Computed values

| Crystal | Case | Method | Remark | Result |
|---|---|---|---|---|
| Y_ad on free-standing ML 2H-MoTe₂ | - | r²SCAN+rVV10 | such values missed their lab check | transition level above valence band (0/-1) 1.36 eV; transition level below conduction band (0/-1) -0.19 eV; transition level relative to the vacuum level (0/-1) -3.71 eV |
| amorphous Si3N4 with 4.3 NH2 and 4.3 NH per nm² | MoO2Cl2 adsorbed on a full inhibitor layer of CF3COOH (bound by CF3COOH + NH2* → C2O2F3* + NH3; 3.4 per nm²), 1.16 nm² cell, gas at 10 Pa | transition-state theory on HSE06-D3(BJ)//r²SCAN+rVV10 | not checked against measurements; one patch of a glass that a learned potential made; the slab has a lower form; with estimated vibrations | log10 of the equilibrium fractional coverage by the intact molecule, ignoring reactions (400 °C) -7.4 |
| gaseous CrBr | name: chromium monobromide | binary-encounter-Bethe (BEB) theory on Hartree-Fock orbitals with an ωB97M-V threshold | not checked against measurements; Hartree-Fock's electronic state may differ from DFT's | electron-impact ionization rate coefficient (Maxwellian electrons, kT = 2 eV) 5.2e-16 m³/s; electron-impact ionization rate coefficient (Maxwellian electrons, kT = 3 eV) 3.4e-15 m³/s; electron-impact ionization rate coefficient (Maxwellian electrons, kT = 5 eV) 1.8e-14 m³/s; electron-impact ionization rate coefficient (Maxwellian electrons, kT = 10 eV) 7.4e-14 m³/s |
| dissociation of adsorbed Al(N(CH₃)₂)I into adsorbed AlI and N(CH₃)₂ on Al-terminated Al₃Ta(110) | - | harmonic transition-state theory on RPBE//rev-vdW-DF2 | the surface itself rearranges | log10 of the backward rate constant in s⁻¹ (300 °C, per site at unit coverages) 9.1 |